Computed values

When Ga2HfCl6 (P-31m) is calculated with r²SCAN+rVV10, the E_f is -1.55 eV per atom. When titanium(III) oxide (Ti2O3) (Cc) is calculated with r²SCAN+U, the maximum integrated spin magnetization within an atomic sphere is 0.67 μB, the average spin splitting within 1 eV below the valence band maximum is 0.041 eV and the avg. spin splitting (CBM to CBM + 1 eV) is 0.040 eV. We ran r²SCAN+U+rVV10 on RbAgCoCl4 (P2_1/m) and found that its ⟨V_Bader⟩(Rb) is 28.1 Å³, its ⟨V_Bader⟩(Ag) is 20.1 Å³, its ⟨V_Bader⟩(Co) is 12.0 Å³ and its ⟨V_Bader⟩(Cl) is 30.1 Å³. When C10H8CuN10 (P2_1/c) is calculated with r²SCAN+rVV10, the cell volume per atom is 10.9 A^3/atom.